formula; system; theory; remark; mean tilt of the tails from the surface normal [degrees]
uncoated RuO2(110) substrate; ordered monolayer of C6H6O (R-OH → RO* + H*, R = phenyl, H* on a surface anion), 3.4 molecules per nm², 2 per cell; rev-vdW-DF2; "this kind of calculation missed its lab check; r2SCAN+rVV10's magnetism here may be an artefact; such tilts were far too large; without spin, though the layer may be magnetic"; 47
uncoated MgO(100) substrate; ordered monolayer of the carboxylic acid C9H18O2 (R-COOH → RCOO* + H*, R = octyl, H* on a surface anion), 4.55 molecules per nm², 2 per cell; rev-vdW-DF2; "this kind of calculation missed its lab check; such tilts were far too large"; 36
pristine (110) surface of rutile TiO2; ordered monolayer of the carboxylic acid C11H5F17O2 (R-COOH → RCOO* + H*, R = 1H,1H,2H,2H-perfluorodecyl, H* on a surface anion), 3.49 molecules per nm², 2 per cell; rev-vdW-DF2; "this kind of calculation missed its lab check; sensitive to the slab's thickness; such tilts were far too large; protons moved, so the layer isn't quite the equation's product"; 20.5
clean Ag(111) single-crystal surface; ordered monolayer of the alkyne C20H38 (R-C≡CH → RCC* + ½ H2, R = octadecyl), 3.97 molecules per nm², 2 per cell; rev-vdW-DF2; "this kind of calculation missed its lab check; such tilts were far too large"; 47.5
clean W(110) single-crystal surface; ordered monolayer of the thiol C18H38S (R-SH → RS* + ½ H2, R = octadecyl), 4.04 molecules per nm², 2 per cell; rev-vdW-DF2; "this kind of calculation missed its lab check; such tilts were far too large"; 44.5
bare RuAl(110); ordered monolayer of the carboxylic acid C13H23F3O2 (R-COOH → RCOO* + ½ H2, R = 12,12,12-trifluorododecyl), 3.19 molecules per nm², 2 per cell; rev-vdW-DF2; "this kind of calculation missed its lab check; r2SCAN+rVV10's magnetism here may be an artefact; such tilts were far too large"; 55.5
clean monoclinic HfO2(001); ordered monolayer of the phosphonic acid C6H6F9O3P (R-PO(OH)2 → RPO3H* + H*, R = 1H,1H,2H,2H-perfluorohexyl, H* on a surface anion), 2.53 molecules per nm², 2 per cell; rev-vdW-DF2; "this kind of calculation missed its lab check; such tilts were far too large; protons moved, so the layer isn't quite the equation's product; includes a rearrangement of the surface"; 58.5